Computed values

rev-vdW-DF2 predicts that Zn(C2H5)2(ads) on Zn-precovered Rh(111) with an Zn areal density of 15.9 × 10^14 cm⁻² (slab cell with a surface area of 1.01 nm²) has a shortest Zn_ads–Zn_surf distance of 2.71 Å, a d(Zn–C) in the adsorbate of 2.01 Å and a length of the C–C bond in the adsorbed state of 1.53 Å.